Calculated properties

rev-vdW-DF2//r2SCAN+rVV10 predicts that the removal of one surface atom as GaF3(g) on GaN(0001), with OH on three in four of the top Ga atoms and H2O on the rest, after adsorbing 3.8 HF per nm² (1.05 nm² cell) (remark: not checked against measurements; a rebuilt layer, which a real surface needn't reach; an upper bound; the polar slab has an unscreened field; the starting surface has a lower form) has a lowest removal energy found among the sites, with any ligands supplied by the surface of 3.41 eV. r2SCAN+rVV10 gives the removal of one surface atom as GeF2(g) on Ge(100)-(2×1) with one OH and one H on each dimer, all OH on the same side of the dimer row, after replacing 3.1 OH per nm² by F (simulation cell with a 1.28 nm² cross-section parallel to the surface) (remark: not checked against measurements; an upper bound) a lowest removal energy found among the sites, with any ligands supplied by the surface of 3.85 eV. RPBE//r2SCAN+rVV10 predicts that the removal of one surface atom as CO(g) on diamond(111), with one H on each top C atom, after adsorbing 1.1 O per nm² (simulation cell with a 0.88 nm² cross-section parallel to the surface) (remark: not checked against measurements; an upper bound) has a lowest removal energy found among the sites, with any ligands supplied by the surface of 4.03 eV. RPBE//r2SCAN+rVV10 gives the removal of one surface atom as Rh(g) on initially bare Rh(100), after adsorbing 7.0 Br per nm² (1.15 nm² cell) (remark: not checked against measurements; an upper bound; its electronic state is in doubt; r2SCAN+rVV10's magnetism here may be an artefact) a lowest removal energy found among the sites, with any ligands supplied by the surface of 4.79 eV. RPBE//r2SCAN+rVV10 gives the removal of one surface atom as AlF3(g) on AlN(10-10) with NH2 singly capping each uppermost Al and H singly capping each uppermost N, at an adsorbed HF loading of 6.5 per nm² (simulation cell with a 0.93 nm² cross-section parallel to the surface) (remark: not checked against measurements; an upper bound) a lowest removal energy found among the sites, with any ligands supplied by the surface of 2.66 eV. r2SCAN+rVV10 gives the removal of one surface atom as SiF3(g) on 4H polytype SiC(11-20), adsorbed F coverage 22.4 nm⁻² on the initially clean surface (simulation cell with a 1.07 nm² cross-section parallel to the surface) (remark: not checked against measurements; a rebuilt layer, which a real surface needn't reach; an upper bound) a lowest removal energy found among the sites, with any ligands supplied by the surface of 3.56 eV. r2SCAN+rVV10 predicts that the removal of one surface atom as SiCl4(g) on Cl/β-Si3N4(0001) (reconstructed, no other adsorbates, Cl coverage 5.3 nm⁻²) (simulation cell with a 1.50 nm² cross-section parallel to the surface) (remark: not checked against measurements; a rebuilt layer, which a real surface needn't reach; an upper bound) has a lowest removal energy found among the sites, with any ligands supplied by the surface of 8.85 eV. HSE06//r2SCAN+rVV10 gives the removal of one surface atom as GaF(g) on initially bare GaAs(110), after adsorbing 11.8 F per nm² (1.35 nm² cell) (remark: not checked against measurements; a rebuilt layer, which a real surface needn't reach; an upper bound) a lowest removal energy found among the sites, with any ligands supplied by the surface of 3.39 eV. HSE06//r2SCAN+rVV10 predicts that the removal of one surface atom as H2O(g) on previously adsorbate-free (110) face of rutile-structure SnO2 loaded with 4.7 HBr per square nanometer (simulation cell with a 1.29 nm² cross-section parallel to the surface) (remark: not checked against measurements; an upper bound; its electronic state is in doubt; sensitive to the slab's thickness) has a lowest removal energy found among the sites, with any ligands supplied by the surface of 1.05 eV. rev-vdW-DF2//r2SCAN+rVV10 gives the removal of one surface atom as SrF2(g) on TiO2-ended tetragonal SrTiO3(001) after HF adsorption at 9.9 per nm² on the bare surface (simulation cell with a 1.21 nm² cross-section parallel to the surface) (remark: not checked against measurements; a rebuilt layer, which a real surface needn't reach; an upper bound) a lowest removal energy found among the sites, with any ligands supplied by the surface of 5.12 eV. rev-vdW-DF2//r2SCAN+rVV10 predicts that the removal of one surface atom as IrO2(g) on initially bare Ir(111), after adsorbing 23.6 O per nm² (0.76 nm² cell) (remark: not checked against measurements; a rebuilt layer, which a real surface needn't reach; an upper bound; r2SCAN+rVV10's magnetism here may be an artefact) has a lowest removal energy found among the sites, with any ligands supplied by the surface of 4.59 eV. rev-vdW-DF2//r2SCAN+rVV10 predicts that the removal of one surface atom as TaH(g) on H-covered cubic TaN(100) at a coverage of 10.4 H atoms/nm², starting from the clean surface (simulation cell with a 0.77 nm² cross-section parallel to the surface) (remark: not checked against measurements; a rebuilt layer, which a real surface needn't reach; an upper bound; r2SCAN+rVV10's magnetism here may be an artefact; the slab may be too thin; the starting surface has a lower form) has a lowest removal energy found among the sites, with any ligands supplied by the surface of 8.62 eV. RPBE//r2SCAN+rVV10 predicts that the removal of one surface atom as SiCl2(g) on Cl-covered Si(111) at 5.2 Cl atoms/nm², starting from the clean (2×2) reconstruction with adatoms and rest atoms (simulation cell with a 1.53 nm² cross-section parallel to the surface) (remark: not checked against measurements; a rebuilt layer, which a real surface needn't reach; an upper bound) has a lowest removal energy found among the sites, with any ligands supplied by the surface of 2.48 eV. rev-vdW-DF2//r2SCAN+rVV10 predicts that the removal of one surface atom as H2O(g) on rearranged form of amorphous Al2O3 with OH, after adsorbing 1.8 HF per nm² (1.11 nm² cell) (remark: not checked against measurements; a rebuilt layer, which a real surface needn't reach; an upper bound; one patch of a glass that a learned potential made) has a lowest removal energy found among the sites, with any ligands supplied by the surface of 1.04 eV. rev-vdW-DF2//r2SCAN+rVV10 gives the removal of one surface atom as PdF2(g) on initially clean Pd(111) after adsorption of 7.6 F atoms per nm² (simulation cell with a 0.79 nm² cross-section parallel to the surface) (remark: not checked against measurements; a rebuilt layer, which a real surface needn't reach; an upper bound; its electronic state is in doubt; r2SCAN+rVV10's magnetism here may be an artefact) a lowest removal energy found among the sites, with any ligands supplied by the surface of 3.38 eV. RPBE//r2SCAN+rVV10 predicts that the removal of one surface atom as GeH4(g) on clean Si0.5Ge0.5(100)-p(2×2) with asymmetric dimers after uptake of 3.3 H/nm² (simulation cell with a 1.23 nm² cross-section parallel to the surface) (remark: not checked against measurements; an upper bound; one random arrangement of the alloy) has a lowest removal energy found among the sites, with any ligands supplied by the surface of 3.70 eV.